First-principles data

r2SCAN+rVV10//rev-vdW-DF2 run on decomposition of Si₂Cl₆* to SiCl₂SiCl₃* + Cl* over Co/Si-terminated CoSi(100) in the presence of coadsorbed CH₂CHCH₂ (2.6 nm⁻²), 1.17 nm² surface supercell (remark: the same calculation in rev-vdW-DF2 missed its lab check on clean surfaces' barriers; it may split as it lands; the slab's lower magnetic state isn't used) finished: activation barrier from the adsorbed reactant = 0.33 eV